Calculated properties

Si0.5Ge0.5(100)-(2×1), with one H on each dimer atom, then modified (added HCl: 4.9 per nm²), recoil ejection of H from the surface, kick along the outward normal to the H atom, which has 1 H-Ge bond to the surface and lies 1.98 Å below the highest atom, 1.22 nm² cell at 0 K, one trajectory after a recoil of 3.443 eV by r²SCAN molecular dynamics → rise of the H (at 41.34 fs) 3.51 Å
Ir atom inserted into amorphous TiO2, defect charge +2, energetically preferred site of each cell, arithmetic mean over cells by r2SCAN meta-GGA (remark: this method missed its lab check; a learned potential made the glass) → distance from Ir to its nearest atom 1.98 Å
AlN(10-10), with one OH on each top Al and one H on each top N, band of the Al-O stretch of OH bonded to Al and Hf (one mode per cell) at the reacting site after the step O-H* + Hf(NMe2)4 → O-Hf(NMe2)3* + HNMe2, 0.9 nm² cell by r²SCAN+rVV10 (remark: noisy force constants; the product may have lower forms) → Cartesian force constant between the bond's two atoms (along the bond) 16.5 eV/Å²
bare, unpassivated (001) surface of the monoclinic polymorph of HfO2, F atom (in C4F4; bonded to C; F-C 1.34 Å; one of 2 alike) of reacted hexafluorobutadiene (split into C4F4 (on Hf and O) and 2 × F (on Hf)), at a coverage of 0.95/nm² by HSE06 ΔSCF on r²SCAN+rVV10 geometries (remark: its lab check passed, but had no case like this; the surface is metastable, as it has a lower form; other products may be lower) → core-level F 1s binding energy (from the vacuum level of the adsorbate-free surface, calibrated to one measured line) 692.72 eV